First-principles data

Task: estimate the HSE06 result for the neutral point defect Ga_{Hf} (14-fold site) in CuGa2Hf6 (P-62m) (27 atoms per supercell, pure elements as reference) (remark: doubtful: it includes the strain energy of another functional's geometry).
Answer: defect formation energy -0.5 eV

Task: estimate the HSE06 result for a neutral Sb-on-As antisite (next to 1 Al and 3 Ga) in Ga2Al2As3Sb (P3m1) (32-atom cell, from the pure elements) (remark: doubtful: it includes the strain energy of another functional's geometry).
Answer: defect formation energy 0.6 eV

Task: estimate the HSE06 result for the neutral point defect Al_{i} in Ag2Al (P-62m) (27-atom host supercell, Al-rich regime) (remark: doubtful: it includes the strain energy of another functional's geometry).
Answer: defect formation energy 3.4 eV

Task: estimate the MACE-MPA-0 (machine-learned potential) result for a neutral Ba vacancy (site 2 of 2) in Ba3Rh2BiO9 (P-3m1) (30-atom cell, from the pure elements).
Answer: defect formation energy 6.9 eV

Task: estimate the HSE06 result for the neutral point defect Vac_{Ga} in AuGa2SrZn (I-4m2) (25 atoms per supercell, pure elements as reference) (remark: doubtful: it includes the strain energy of another functional's geometry).
Answer: defect formation energy 1.1 eV

Q: What does PBEsol give for the neutral point defect Bi_{La} in BaBiLaNiO6 (Cm) (40 atoms per supercell, pure elements as reference)?
A: The defect formation energy is 5.8 eV.

Task: estimate the PBEsol result for the neutral point defect Vac_{Au} (5-fold site) in Au3Ba2GeSn4 (P-4m2) (30 atoms per supercell, pure elements as reference).
Answer: defect formation energy 1.4 eV

Q: What does PBEsol give for a neutral Y vacancy in BaY2O4 (Cmcm) (28-atom cell, from the pure elements)?
A: The defect formation energy is 12.6 eV.

Task: estimate the r2SCAN result for the neutral point defect H_{i} in Se2SnZn (Pmmn) (32 atoms per supercell, pure elements as reference).
Answer: defect formation energy 1.6 eV

Q: What does LDA give for the neutral point defect Vac_{O} (site 5 of 8) in ordered Sn0.75Ge0.25O2 (Cm) (36 atoms per supercell, pure elements as reference) (remark: doubtful: it includes the strain energy of another functional's geometry)?
A: The defect formation energy is 3.8 eV.

Task: estimate the PBEsol result for the neutral point defect Vac_{Zr} in Cl6Cs2Zr (Fm-3m) (36 atoms per supercell, pure elements as reference).
Answer: defect formation energy 12.1 eV

Task: estimate the rev-vdW-DF2 result for the neutral point defect Vac_{Ti} (next to 6 Se) in Hf3S2Se8Ti2 (P3m1) (45 atoms per supercell, pure elements as reference) (remark: doubtful: it includes the strain energy of another functional's geometry).
Answer: defect formation energy 5.0 eV